{"compound": "monoclinic BeNi8Ge3", "space_group": "Pm", "method": "r²SCAN", "highest zone-centre line's slope with pressure [cm⁻¹ per GPa]": 3.17, "highest zone-centre line's Grüneisen parameter": 1.36, "highest Raman-active line's slope with pressure [cm⁻¹ per GPa]": 3.17, "least Grüneisen parameter of a zone-centre line above 50 cm⁻¹": 1.14, "bulk modulus under hydrostatic pressure [GPa]": 195, "highest vibration at Γ, without the longitudinal shift [cm⁻¹]": 456}
{"compound": "tetragonal Sc2Ba2O5", "space_group": "P4/mmm", "method": "r²SCAN", "highest zone-centre line's slope with pressure [cm⁻¹ per GPa]": 7.14, "highest zone-centre line's Grüneisen parameter": 1.11, "slope with pressure of the highest Raman-active line [cm⁻¹ per GPa]": 1.96, "least Grüneisen parameter of a zone-centre line above 50 cm⁻¹": -0.09, "bulk modulus under hydrostatic pressure [GPa]": 114, "highest vibration at Γ, without the longitudinal shift [cm⁻¹]": 739}
{"compound": "tetragonal NiCoSi4", "space_group": "P4/mmm", "method": "r²SCAN", "highest zone-centre line's slope with pressure [cm⁻¹ per GPa]": 3.99, "highest zone-centre line's Grüneisen parameter": 1.71, "highest Raman-active line's slope with pressure [cm⁻¹ per GPa]": 3.99, "least Grüneisen parameter of a zone-centre line above 50 cm⁻¹": 1.46, "bulk modulus under hydrostatic pressure [GPa]": 188, "highest vibration at Γ, without the longitudinal shift [cm⁻¹]": 438}
{"compound": "cubic BePt6Ir2Si3", "space_group": "F-43m", "method": "r²SCAN", "highest zone-centre line's slope with pressure [cm⁻¹ per GPa]": 3.88, "highest zone-centre line's Grüneisen parameter": 2.00, "highest Raman-active line's slope with pressure [cm⁻¹ per GPa]": 3.88, "least Grüneisen parameter of a zone-centre line above 50 cm⁻¹": 0.96, "bulk modulus under hydrostatic pressure [GPa]": 239, "highest vibration at Γ, without the longitudinal shift [cm⁻¹]": 463}